| Crystal | System | Theory | Remark | ¹⁷O NMR quadrupolar coupling parameter C_Q [MHz] | Asymmetry η_Q of the quadrupole coupling tensor |
|---|---|---|---|---|---|
| amorphous InGaZnO₄ with a low mass density of 5.24 g cm⁻³ | O atom (bonded to 1 In, 1 Ga and 2 Zn at 1.87 to 2.38 Å), pristine, quenched model 7 | DFT-r2SCAN | such values missed their lab check; a learned potential made the glass | -2.22 | 0.82 |